Simulation summary

Crystal  Symmetry  Case  Functional  Remark  Result  experimental value
adsorbed CH₂C(C)C(C)CHCHCC on Ru(0001)  -  -  r²SCAN+rVV10//rev-vdW-DF2  the same calculation in rev-vdW-DF2 missed its lab check  formation energy (against CH4(g) and H2(g)) 10.28 eV  -
amorphous InGaZnO4  -  O atom (bonded to 1 In, 1 Ga and 1 Zn; 2.87 Å from the defect) at an O vacancy (charge +2; the missing O was bonded to 3 In and 1 Ga; nearest metals In at 2.2 Å, Ga at 2.4 Å, In at 2.4 Å, In at 2.6 Å and Ga at 3.4 Å)  r2SCAN  not checked against measurements; a learned potential made the glass; without the cell's charged background, about 0.2 eV higher per unit of positive charge; with the core hole its sign may differ  initial-state O 1s binding-energy shift (relative to its element's mean in the defect-free film) -0.06 eV; initial-state O 1s binding-energy shift (relative to the same atom without the defect) 0.27 eV  -
Ni(EtCp)2 adsorbed on Al/Ni-terminated NiAl(110)  -  -  optB88-vdW//rev-vdW-DF2  the same calculation in rev-vdW-DF2 missed its lab check  adsorption energy (negative if bound) -1.14 eV; formation energy (against Ni(s), CH4(g) and H2(g)) 13.92 eV  -
gas-phase ligand exchange Rh(C2H4)2(acac) + Al(CH3)3 → Rh(C2H4)2(CH3) + Al(acac)(CH3)2  -  acac: acetylacetonate  ωB97X-D3(BJ)  -  Rh-O distance (reacting bond in the first reactant) 2.05 Å; Rh-O Mayer bond order (reacting bond in the first reactant) 0.72; Hirshfeld charge on the Rh in the first reactant 0.36 e; Al-C distance (reacting bond in the second reactant) 1.96 Å; Al-C Mayer bond order (reacting bond in the second reactant) 1.05; Hirshfeld charge on the Al in the second reactant 0.59 e  -
4H-CSi  -  gold at an interstitial site (Auᵢ), charge-state-specific ground-state geometry  DD-r²SCAN  not checked against measurements  lowest principal value of the elastic dipole (positive if it expands the crystal) (charge -1, Fermi level at the valence band top) 25.1 eV; middle principal value of the elastic dipole (positive if it expands the crystal) (charge -1, Fermi level at the valence band top) 25.9 eV; highest principal value of the elastic dipole (positive if it expands the crystal) (charge -1, Fermi level at the valence band top) 41.7 eV  -
Si-I  -  substitutional vanadium, q = -1, S = 2/2, without phonon–carrier scattering, n_def = 1×10²⁰ cm⁻³  PBEsol (partly with r²SCAN force constants) + T-matrix and Boltzmann transport  the same calculation in r2SCAN missed its lab check on dopants that give free carriers; leaves out scattering by the defect's spin or reorientation; from a small supercell, whose images affect the defect strongly  lattice thermal conductivity at 300 K (free paths limited by boundaries to 20 nm) 11.1 W/(m K); lattice thermal conductivity at 300 K (free paths limited by boundaries to 100 nm) 20.2 W/(m K); lattice thermal conductivity at 300 K (free paths limited by boundaries to 1000 nm) 33.0 W/(m K)  -
AlCl on α-cristobalite SiO₂(101) with 4.9 single silanols per nm²  -  adsorbed as the whole molecule, 0.61 per square nanometre  rev-vdW-DF2//r²SCAN+rVV10  the same calculation in r2SCAN+rVV10 missed its lab check; at best metastable, as a reacted form is lower in r2SCAN+rVV10  adsorption energy (negative if bound) -0.61 eV  -
CuAu-ordered AlAs₂Ga  P-4m2, tetragonal  tin incorporated on the arsenic sublattice (Sn_{As}), chemically ordered alloy  r2SCAN  -  unpaired electrons (charge 0) 1; unpaired electrons (charge -1) 0.0  -
the reaction CH3NH* → CH2NH* + H* on Ir(111)  -  -  harmonic transition-state theory on RPBE//rev-vdW-DF2  -  log10 of the forward rate constant in s⁻¹ (200 °C) 6.3; log10 of the forward rate constant in s⁻¹ (300 °C) 7.4; log10 of the forward rate constant in s⁻¹ (400 °C) 8.2; log10 of the backward rate constant in s⁻¹ (300 °C, per site at unit coverages) 5.7  -
ReF₆(ads) on clean Cu(111)  -  adsorbed as the whole molecule, 1.14 per square nanometre  rev-vdW-DF2  -  shortest bond from adsorbate F to surface Cu 2.14 Å  -
the gas-phase dissociative ionization e⁻ + tBuNH2 → NHtBu + H⁺ + 2 e⁻  -  parent molecule: tert-butylamine  B2GP-PLYP-D3(BJ)//ωB97X-D3(BJ)  this method's mean absolute error is over its lab check's limit  thermochemical threshold energy at 0 K 17.76 eV  -
AB-type thermal ALD process (A = Ti(N(CH₃)₂)4, B = Si₃H₈) for TiSi₂ on Si-terminated TiSi₂(111) in the C54 structure  -  doses: 10 Pa for 2 s then 100 Pa for 10 s, with 5 s purges  a mean-field microkinetic model on optB88-vdW//rev-vdW-DF2 (worse than guessing on published processes)  this model missed its lab check; growth from the precursor alone may be false; the model has no sink for the precursor's carbon, so any that stays limits growth; saturation is unsure, as dense layers rebuild the surface; no growth of TiSi2, with solid SiC favoured; that may be false, as this functional puts deposition too far uphill; the precursor alone deposits more if its residues can form a compound  net Si growth per cycle (200 °C) 0.028 atoms/nm²; net Ti growth per cycle (200 °C) 0.014 atoms/nm²; net Si growth per cycle (300 °C) 0.021 atoms/nm²; net Ti growth per cycle (300 °C) 0.010 atoms/nm²; net Si growth per cycle (400 °C) 0.035 atoms/nm²; net Ti growth per cycle (400 °C) 0.017 atoms/nm²  -
SiH2(NMe2)2 adsorbed on β-Si3N4(0001) with 6.0 NH2 and 6.0 NH per nm²  -  adsorbed as the whole molecule, 0.67 per square nanometre  ωB97M-V//r²SCAN+rVV10  not checked against measurements  adsorption energy (negative if bound) -0.60 eV  -
the reaction MoF6* → MoF5* + F* on Mo(110) precovered with 7.1 F per nm²  -  1.12 nm² cell  RPBE//rev-vdW-DF2  the layer rearranges into a higher form than its reference, and a lower one may exist; it may split as it lands; no saddle, as the path falls straight to the products; further bonds break past the saddle  energy of the proposed path's top above the separately adsorbed products 1.73 eV  -
the reaction SiH3OC(CH3)(CHC(CH3)(O))* → acac* + SiH3* on Ru/Si-terminated CsCl-type RuSi(110)  -  acac: acetylacetonate  harmonic transition-state theory on optB88-vdW//rev-vdW-DF2  the same calculation in rev-vdW-DF2 missed its lab check on barriers; it probably has a faster way to split  log10 of the backward rate constant in s⁻¹ (300 °C, per site at unit coverages) 6.2; log10 of the reaction probability per collision from the gas (300 °C) 0.0  -
free pair of neutral strontium and molybdenum atoms  -  screened-to-unscreened ratio of the internuclear potential, for the lowest state found  scalar-relativistic r²SCAN  not checked against measurements  screening function (1.4 Å apart) 0.00214; screening function (1.5 Å apart) 0.00147; screening function (1.6 Å apart) 0.00100; screening function (1.8 Å apart) 0.000455; screening function (2 Å apart) 0.000245; screening function (2.2 Å apart) 0.000126  -
uncovered Pt(111) substrate  -  one impact of a neutral 4 eV Xe atom, incident angle 45° (0° = normal), undeflected path 1.08 Å from one Pt and 1.87 Å from a second, both in the topmost layer, sample at 0 K, frame with the highest force on the projectile  r²SCAN molecular dynamics  one trajectory, not a mean  force on the projectile 4.7 eV/Å; distance from the projectile to the nearest Pt atom 2.41 Å; depth of the projectile (below the host's highest atom, negative above it) -1.97 Å; kinetic energy of the projectile 1.93 eV  -
tetragonal LaC2  I4/mmm  -  PBEsol  -  lattice constant a 3.892 Å; lattice constant c 6.530 Å  a = 3.94, c = 6.572 Å (body-centred tetragonal)
T-phase (P42/nmc) HfO₂ (110) film with 6 layers of metal ions and vacuum on both sides  -  3.6 × 3.6 × 5.2 Å cell setting, -3% equibiaxial strain, adsorbate-free  r²SCAN on r²SCAN+rVV10 geometries  not checked against measurements; it may have no barrier to the lower form; only metastable  surface energy (mean of both faces, relative to the equally strained crystal) 1.75 J/m2; energy relative to the bulk monoclinic (P21/c) phase without strain 707.5 meV per cation; magnitude of the difference between its faces' vacuum levels 0.00 eV  -
interstitial oxygen at the coincidence boundary between RuAl(110) and the Ta-terminated (0001) surface of WC-type TaN  -  solute coverage 1 atom per 1.51 nm², 6:10 coincidence cell, 24.7° rotation, TaN strained 1.6% and -0.5%  r2SCAN  this method missed its lab check; an idealized interface, with no sites tried inside the TaN; its electronic state is unsure; the host has moments that may be an artifact; the conductor would break within itself first  Rice-Wang change in the work of separation per solute atom (negative if embrittling) (solute on the RuAl fracture surface) -0.60 eV; change in the work of separation per area (solute on the RuAl fracture surface) -0.06 J/m²  -
H-covered Si(001)-2×1  -  reaction SnH4(g) + H* → SnH3* + H2(g) (exchange with a surface group; the two bonds swap partners) at a surface Ge atom next to Si, lateral cell area of 2.36 nm²  RPBE//r²SCAN+rVV10  not checked against measurements  activation barrier (from the adsorbed state) 1.69 eV; transition-state energy (relative to the separated reactants) 1.89 eV; reverse barrier (from the adsorbed products) 2.15 eV; overall barrier (largest rise from any state to a later one, desorption included) 1.89 eV  -
the aqueous oxidation of the Si-Si bond of Si(SiH3)(OH)2-SiH3 (a cluster model of silicon) by H2O2 with H3O⁺  -  3 further explicit waters, etchant at 1 mol/L, its parts already together, multistep oxidation  r²SCAN-D4/SMD//B3LYP-D4  this method missed its lab check  Gibbs energy barrier at 25 °C (largest rise from the reactants or any minimum reached first) 50.7 kJ/mol; log10 of the Eyring rate per bond in s⁻¹ (25 °C, 1 mol/L of preassociated etchant) 3.9  -
Mo at the coincidence interface of Rh(111) with Ti-terminated TiN(111)  -  one solute atom per 1.00 nm², matched at 16:13 surface cells, rotated by 13.9°, TiN strained by -0.4% and -0.4%  r2SCAN  not checked against measurements; an idealized interface, with no sites tried inside the TiN; the conductor would break within itself first  free-surface segregation energy from a substitutional site in bulk Rh (negative if bound) (solute on the Rh fracture surface) -0.31 eV  -
gas-phase reaction SiCp(OMe)3 → Si(OMe)3 + Cp  -  -  r²SCAN-D4//PBE0-D3(BJ)  not checked against measurements  bond dissociation enthalpy at 298 K 305.7 kJ/mol  -